Formula & Case & Theory & Remark & Result \\
\hline
BPSG (Si28B6P4O75 model, Si:B:P = 14:3:2) & reaction P=O + H2O → P(OH)-OH of one molecule with one P=O bond, at one 1.45 Å bond picked as typical, with the attacked P bonded to O at 1.45, O at 1.57, O at 1.57 and O at 1.58 Å, and the double bond's O to P at 1.45 Å, the 1st of 2 such & r2SCAN on r2SCAN+rVV10 geometries & barely checked against measurements; the glass is a bond-switching model; other bonds change too; probably about 0.2 eV too low, to judge by coupled cluster on molecules; includes the molecule's move from another atom, where it may react more easily & reaction barrier measured from the molecule's most stable state beside the bond 1.51 eV \\
C2/m β-Ga2O3 with 4.17% Ge-for-Ga substitution (1.6×10²¹ dopants per cm³) & ordered array of neutral impurities, 4 nearest-neighbor O, pure host's r2SCAN lattice, local symmetry C_s, spin-orbit coupling neglected & TASK on r2SCAN geometries & not checked against measurements; another form is close in energy, and other methods may prefer it & M_rms·V_cell for dopant scattering of electrons (q = 0.67 Å⁻¹, states 1.21 eV from E_c) 82 eV Å³ \\
amorphous oxide of Ga and Zn in the atomic ratio 1:2 & Zn atom (bonded to 4 O; 3.91 Å from the defect) at interstitial H (charge -1; as H on metal; nearest metals Zn at 1.7 Å, Zn at 1.7 Å, Zn at 2.8 Å, Ga at 2.8 Å and Zn at 3.1 Å) & LAK on r2SCAN geometries & such values missed their lab check; a learned potential made the glass; usually not the lowest form at this charge & QCC C_Q for Zn-67 28.9 MHz \\
an isolated pair of neutral Fe and Br atoms & lowest electronic state found, relative to the separate atoms & scalar-relativistic Hartree-Fock & not checked against measurements & interatomic potential at 0.25 Å 9438.8 eV; interatomic potential at 0.3 Å 6207.2 eV; interatomic potential at 0.35 Å 4194.2 eV; interatomic potential at 0.4 Å 2847.6 eV; interatomic potential at 0.45 Å 2005.7 eV; interatomic potential at 0.5 Å 1464.2 eV \\